Calculated properties

Formula & Space group & System & Functional & Remark & E$_{f}$ [eV per atom] & measured \\
\hline
TlRbLi2TeSe & Pm & 4 + 4 superlattice & PBEsol & - & -0.91 & - \\
TiNbC & P3m1 & 3 + 3 superlattice & MS-B86bl & doubtful: it includes the strain energy of another functional's geometry & -0.58 & - \\
BrIn & Fm$\bar{3}$m, cubic & - & LDA & - & -0.77 & BrIn (Cmcm): formation enthalpy -175.3 kJ/mol (298.15 K) \\
Cs2NiRhS4 & P2/m & 1 + 1 superlattice & PET-OMat-S (machine-learned potential) & - & -0.56 & - \\
chalcopyrite AgGaS$_{2}$ & - & - & r2SCAN & - & -0.64 & formation enthalpy -302.8 kJ/mol (298 K, EMF) \\
AlGaTe$_{2}$ & P4/mmm, tetragonal & 1/1 SL & PBEsol & - & -0.23 & - \\
AuCaZn & Pnma, orthorhombic & - & PBEsol & - & -0.61 & - \\
tetragonal S$_{2}$Si & - & - & RPA@r2SCAN & - & -0.86 & S2Si (Ibam): formation enthalpy -250.6 kJ/mol (298 K) \\